First-principles data

## a-InGaZnO4 (cooling rate 270 K/ps), Zn atom (bonded to 5 O; to 4 O without the defect; 2.71 Å from the defect) at interstitial H (charge +1; as a hydroxyl; nearest metals Zn at 2.6 Å, Ga at 2.7 Å, In at 2.7 Å, Zn at 2.7 Å and Zn at 2.8 Å)
HSE06 on r2SCAN geometries results
remark: such values missed their lab check; a learned potential made the glass
C_Q(⁶⁷Zn): 23.0 MHz